First-principles data

MnBiSe2Br, (001) film, about 13 Å thick, with As for the outermost Bi by DFT-LDA -> electronic DOS in a window of about ±0.2 eV centered on the Fermi energy 0.264 states/eV per atom, electron spin polarization in an energy window around EF 69.61 %, maximum local spin moment 4.108 Bohr magnetons
MgPbSn4Se6 (space group P2/m), neutral Se vacancy (site 2 of 4), 24-atom cell by hybrid DFT (HSE06) -> calculated width of the largest electronic gap close to EF 0.456 eV, calculated gap between the highest occupied and lowest unoccupied levels 0.456 eV